Computed values

YAl [Pm-3m] by HSE06 hybrid DFT => calculated energy gap 0.00 eV
LuZnPO [R-3m] by DD-RSH-CAM => calculated energy gap 2.02 eV
zincblende zinc selenide [F-43m] by DFT-LDA => calculated energy gap 1.04 eV [experiment: band gap 2.71 eV (298 K)]
CaZrP2O8 [C2/m] by r²SCAN0 => calculated energy gap 6.70 eV